{"formula": "a-In–Ga–Zn–O with cation ratio In:Ga:Zn = 3:1:1", "case": "In atom (bonded to 5 O at 2.07 to 2.18 Å), defect-free, melt-quenched sample 6", "xc": "LAK on r²SCAN geometries", "remark": "such values missed their lab check, which had only other elements; a learned potential made the glass", "¹¹⁵In NQCC (C_Q) [MHz]": 113}
{"formula": "In-Ga-O in the amorphous phase (In:Ga at. ratio 3:1)", "case": "In atom (bonded to 5 O; 2.66 Å from the defect) at an O vacancy holding two H (charge +2; as one H on metal and a hydroxyl; the missing O was bonded to 3 In and 1 Ga; nearest metals In at 2.1 Å, Ga at 2.2 Å, In at 2.2 Å, In at 2.5 Å and In at 3.4 Å)", "xc": "LAK on r²SCAN geometries", "remark": "such values missed their lab check, which had only other elements; a learned potential made the glass", "¹¹⁵In NQCC (C_Q) [MHz]": 284}
{"formula": "a-In–Ga–Zn–O with cation ratio In:Ga:Zn = 10:1:1", "case": "In atom (bonded to 5 O; 3.70 Å from the defect) at an O vacancy (charge +2; the missing O was bonded to 4 In; nearest metals In at 2.1 Å, In at 2.2 Å, In at 2.5 Å, In at 2.6 Å and Zn at 3.4 Å)", "xc": "HSE06 on r²SCAN geometries", "remark": "such values missed their lab check, which had only other elements; a learned potential made the glass", "¹¹⁵In NQCC (C_Q) [MHz]": 337}
{"formula": "In-Zn-O in the amorphous phase (In:Zn at. ratio 2:1)", "case": "In atom (bonded to 6 O at 2.12 to 2.40 Å), defect-free, melt-quenched sample 4", "xc": "r²SCAN with semicore states", "remark": "such values missed their lab check, which had only other elements; a learned potential made the glass", "¹¹⁵In NQCC (C_Q) [MHz]": -245}
{"formula": "In-Ga-O in the amorphous phase (In:Ga at. ratio 1:1)", "case": "In atom (with a share of the trapped electrons; neighbours O at 2.07, 2.09, 2.18 and 2.40 Å; nearest metal In at 2.66 Å; 2.68 Å from the defect) at interstitial H (charge -1; as a hydroxyl; nearest metals Ga at 2.3 Å, Ga at 2.6 Å, In at 2.6 Å, Ga at 2.6 Å and In at 2.7 Å)", "xc": "HSE06 on r²SCAN geometries", "remark": "such values missed their lab check, which had only other elements; a learned potential made the glass; metals trap two of the electrons, and in HSE06 such forms are almost never as stable as charge +1; includes a lasting rearrangement of the glass", "¹¹⁵In NQCC (C_Q) [MHz]": -344, "EFG asymmetry parameter η": 0.59}
{"formula": "amorphous In-Ga oxide (In:Ga = 2:1)", "case": "In atom (with a share of the trapped electrons; neighbours O at 2.14, 2.20 and 2.38 Å; nearest metal In at 3.33 Å; 2.53 Å from the defect) at interstitial H (charge -1; as a hydroxyl; nearest metals Ga at 2.4 Å, In at 2.5 Å, In at 2.7 Å, In at 2.9 Å and In at 3.0 Å)", "xc": "LAK on r²SCAN geometries", "remark": "such values missed their lab check, which had only other elements; a learned potential made the glass; the structure isn't a minimum in HSE06; it may ionize in a larger cell; metals trap two of the electrons, and in HSE06 such forms are almost never as stable as charge +1; the sign means little, as η is near 1", "¹¹⁵In NQCC (C_Q) [MHz]": -271, "EFG asymmetry parameter η": 0.86}
{"formula": "a-In–Ga–Zn–O with cation ratio In:Ga:Zn = 4:1:1", "case": "In atom (bonded to 6 O at 2.12 to 2.28 Å) (the higher in coupling of 2 such), defect-free, melt-quenched sample 6", "xc": "LAK on r²SCAN geometries", "remark": "such values missed their lab check, which had only other elements; a learned potential made the glass", "¹¹⁵In NQCC (C_Q) [MHz]": 169}
{"formula": "amorphous In2O3", "case": "In atom (bonded to 5 O and 1 H; to 6 O without the defect; 1.92 Å from the defect) at an O vacancy holding one H (charge +1; as H on metal; the missing O was bonded to 4 In; nearest metals In at 2.0 Å, In at 2.1 Å, In at 2.2 Å, In at 2.9 Å and In at 3.5 Å)", "xc": "LAK on r²SCAN geometries", "remark": "such values missed their lab check, which had only other elements; a learned potential made the glass", "¹¹⁵In NQCC (C_Q) [MHz]": -92}
{"formula": "a-In–Ga–Zn–O with cation ratio In:Ga:Zn = 5:1:6", "case": "In atom (bonded to 6 O; 3.15 Å from the defect) at interstitial H (charge -1; as H on metal; nearest metals Zn at 1.6 Å, In at 2.6 Å, Zn at 2.7 Å, Ga at 3.1 Å and Zn at 3.1 Å)", "xc": "HSE06 on r²SCAN geometries", "remark": "such values missed their lab check, which had only other elements; a learned potential made the glass; usually not the lowest form at this charge; includes a lasting rearrangement of the glass", "¹¹⁵In NQCC (C_Q) [MHz]": -182}
{"formula": "In-Zn-O in the amorphous phase (In:Zn at. ratio 5:1)", "case": "In atom (bonded to 5 O; 2.21 Å from the defect) at an O vacancy holding two H (charge 0; as two H on metals; the missing O was bonded to 3 In; nearest metals In at 1.8 Å, In at 2.2 Å, In at 2.3 Å, In at 3.1 Å and In at 3.3 Å)", "xc": "HSE06 on r²SCAN geometries", "remark": "such values missed their lab check, which had only other elements; a learned potential made the glass; includes a lasting rearrangement of the glass", "¹¹⁵In NQCC (C_Q) [MHz]": 297}
{"formula": "a-In–Ga–Zn–O with cation ratio In:Ga:Zn = 2:3:1", "case": "In atom (bonded to 6 O at 2.13 to 2.27 Å), defect-free, melt-quenched sample 5", "xc": "r²SCAN with semicore states", "remark": "such values missed their lab check, which had only other elements; a learned potential made the glass", "¹¹⁵In NQCC (C_Q) [MHz]": -104}
{"formula": "amorphous In-Zn oxide (In:Zn = 1:2)", "case": "In atom (bonded to 6 O; 3.56 Å from the defect) at an O vacancy holding one H (charge -1; as H on metal; the missing O was bonded to 4 Zn; nearest metals Zn at 1.7 Å, Zn at 1.7 Å, Zn at 1.9 Å, Zn at 2.3 Å and Zn at 3.2 Å)", "xc": "HSE06 on r²SCAN geometries", "remark": "such values missed their lab check, which had only other elements; a learned potential made the glass; it may ionize in a larger cell; metals trap two of the electrons, and in HSE06 such forms are almost never as stable as charge +1", "¹¹⁵In NQCC (C_Q) [MHz]": 281}